First-principles data

Q: What does GFN1-xTB (tight binding) give for α-Sn [Fd-3m] (-3% biaxial strain in the (001) plane)?
A: The E(ε) − E(0) is 11.28 meV/atom and the mean in-plane stress σ∥ (positive = tensile) is -1.736 GPa.

Q: What does rigid-ion Morse (force field) give for zinc blende ZnO (+1.5% biaxial strain in the (001) plane)?
A: The E(ε) − E(0) is 1.199 meV/atom and the mean in-plane stress σ∥ (positive = tensile) is 1.055 GPa.

Task: estimate the DFT (PBEsol) result for LiNO3 [R-3c] (+2.4% biaxial strain in the (0001) plane).
Answer: E(ε) − E(0) 3.056 meV/atom and mean in-plane stress σ∥ (positive = tensile) 2.674 GPa

Task: estimate the LAK result for ordered Ge0.25Si0.75 [P-4m2] (+3% shear strain between [110] and [001]).
Answer: E(ε) − E(0) 4.953 meV/atom and shear component of the stress tensor 2.495 GPa

Task: estimate the vdW-DF-C09 result for HfSiC2 [P-4m2] (-0.75% biaxial strain in the (001) plane).
Answer: E(ε) − E(0) 1.255 meV/atom and mean in-plane stress σ∥ (positive = tensile) -2.050 GPa

Task: estimate the PET-OMAD-S+D3(BJ) (machine-learned potential) result for LiC [Immm] (+1.6% biaxial strain in the (001) plane, other dimensions held).
Answer: E(ε) − E(0) 2.320 meV/atom and mean in-plane stress σ∥ (positive = tensile) 2.114 GPa

Q: What does SevenNet-0 (machine-learned potential) give for B2NP [I-42d] (+0.5% biaxial strain in the (110) plane)?
A: The E(ε) − E(0) is 0.420 meV/atom and the mean in-plane stress σ∥ (positive = tensile) is 1.590 GPa.

Task: estimate the PET-OMAD-S (machine-learned potential) result for rock-salt TaC [Fm-3m] (-0.8% biaxial strain in the (001) plane).
Answer: E(ε) − E(0) 3.345 meV/atom and mean in-plane stress σ∥ (positive = tensile) -6.202 GPa

Q: What does DFT-LDA give for MgZnO2 [P-6m2] (-1% biaxial strain in the (0001) plane)?
A: The E(ε) − E(0) is 1.887 meV/atom and the mean in-plane stress σ∥ (positive = tensile) is -2.845 GPa.

Q: What does PET-MAD-S 1.6 (machine-learned potential) give for γ-Mg2SiO4 (+1.6% biaxial strain in the (001) plane)?
A: The E(ε) − E(0) is 5.197 meV/atom and the mean in-plane stress σ∥ (positive = tensile) is 5.406 GPa.

Q: What does vdW-DF-cx give for 3C-SiC [F-43m] (+3% uniaxial strain along [111])?
A: The E(ε) − E(0) is 14.99 meV/atom and the uniaxial normal stress (compression negative) is 14.77 GPa.

Task: estimate the DFT (PBE) result for AlSb [F-43m] (+3% biaxial strain in the (110) plane).
Answer: E(ε) − E(0) 16.98 meV/atom and mean in-plane stress σ∥ (positive = tensile) 2.912 GPa

Q: What does MACE-MPA-0 (machine-learned potential) give for ZnGeN2 [R-3m] (+0.5% biaxial strain in the (0001) plane)?
A: The E(ε) − E(0) is 0.703 meV/atom and the mean in-plane stress σ∥ (positive = tensile) is 2.222 GPa.

Q: What does PBE+D4 give for MgO [Fm-3m] (+6.75% shear strain between [001] and [110])?
A: The E(ε) − E(0) is 19.67 meV/atom and the shear component of the stress tensor is 9.953 GPa.

Task: estimate the PBE+D3(BJ) result for ordered ZnS0.5Se0.5 [P3m1] (-1.5% biaxial strain in the (0001) plane, other dimensions held).
Answer: E(ε) − E(0) 5.731 meV/atom and mean in-plane stress σ∥ (positive = tensile) -2.638 GPa

Q: What does r2SCAN meta-GGA give for K2PtBr4 [P4/mmm] (+2% biaxial strain in the (001) plane, other dimensions held)?
A: The E(ε) − E(0) is 2.488 meV/atom and the mean in-plane stress σ∥ (positive = tensile) is 0.606 GPa.

Task: estimate the revPBE+D3(BJ) result for sphalerite-type CdTe (-1.5% biaxial strain in the (001) plane).
Answer: E(ε) − E(0) 1.725 meV/atom and mean in-plane stress σ∥ (positive = tensile) -0.548 GPa

Task: estimate the PBE+D3(BJ) result for Na2HgO2 [I4/mmm] (-1.5% biaxial strain in the (001) plane).
Answer: E(ε) − E(0) 2.505 meV/atom and mean in-plane stress σ∥ (positive = tensile) -1.565 GPa

Task: estimate the PBE+D3(BJ) result for Janus SnSSe (+3% biaxial strain in the (0001) plane, other dimensions held).
Answer: E(ε) − E(0) 17.34 meV/atom and mean in-plane stress σ∥ (positive = tensile) 3.741 GPa

Task: estimate the PET-OMat-S+D3(BJ) (machine-learned potential) result for brucite (MgH2O2) (-1% uniaxial strain along [11-20]).
Answer: E(ε) − E(0) 0.412 meV/atom and uniaxial normal stress (compression negative) -1.628 GPa

Q: What does PET-OMAD-S (machine-learned potential) give for Cu3Au-type ZrIr3 (+3% biaxial strain in the (001) plane)?
A: The E(ε) − E(0) is 32.30 meV/atom and the mean in-plane stress σ∥ (positive = tensile) is 10.98 GPa.

Task: estimate the PET-MAD-S 1.6 (machine-learned potential) result for CrB-type NiB (+2% biaxial strain in the (001) plane).
Answer: E(ε) − E(0) 8.552 meV/atom and mean in-plane stress σ∥ (positive = tensile) 8.436 GPa

Task: estimate the DFT (PBE) result for antifluorite Rb2Se [Fm-3m] (+2.4% biaxial strain in the (001) plane, other dimensions held).
Answer: E(ε) − E(0) 4.262 meV/atom and mean in-plane stress σ∥ (positive = tensile) 0.729 GPa

Task: estimate the Vashishta (force field) result for ZB InP (-1% biaxial strain in the (110) plane).
Answer: E(ε) − E(0) 1.956 meV/atom and mean in-plane stress σ∥ (positive = tensile) -1.242 GPa

Q: What does PET-MAD-S 1.6 (machine-learned potential) give for marcasite-type RuAs2 [Pnnm] (+2% biaxial strain in the (001) plane, other dimensions held)?
A: The E(ε) − E(0) is 16.62 meV/atom and the mean in-plane stress σ∥ (positive = tensile) is 7.552 GPa.

Q: What does rigid-ion Morse (force field) give for rhombohedral BaTiO3 [R3m] (+3% uniaxial strain along [0001], other dimensions held) (remark: doubtful)?
A: The E(ε) − E(0) is 11.51 meV/atom and the uniaxial normal stress (compression negative) is 9.348 GPa.

Q: What does rigid-ion Morse (force field) give for rutile GeO2 [P42/mnm] (+1.5% biaxial strain in the (001) plane)?
A: The E(ε) − E(0) is 6.242 meV/atom and the mean in-plane stress σ∥ (positive = tensile) is 6.819 GPa.

Task: estimate the WC result for parascandolaite (KMgF3) (+2.4% biaxial strain in the (001) plane).
Answer: E(ε) − E(0) 5.945 meV/atom and mean in-plane stress σ∥ (positive = tensile) 3.221 GPa

Q: What does r2SCAN+rVV10 give for CuAu-ordered Ga0.5Al0.5N [P-4m2] (-1% biaxial strain in the (001) plane)?
A: The E(ε) − E(0) is 2.013 meV/atom and the mean in-plane stress σ∥ (positive = tensile) is -2.943 GPa.

Q: What does PET-OMAD-S (machine-learned potential) give for hexagonal MoP (+0.75% uniaxial strain along [1-100])?
A: The E(ε) − E(0) is 0.504 meV/atom and the uniaxial normal stress (compression negative) is 1.519 GPa.

Task: estimate the DFT (PBEsol) result for KZnAs [P63/mmc] (+0.5% uniaxial strain along [0001]).
Answer: E(ε) − E(0) 0.042 meV/atom and uniaxial normal stress (compression negative) 0.203 GPa

Q: What does DFT (PBEsol) give for α-BeSO4 (+2.4% biaxial strain in the (001) plane, other dimensions held)?
A: The E(ε) − E(0) is 1.839 meV/atom and the mean in-plane stress σ∥ (positive = tensile) is 1.326 GPa.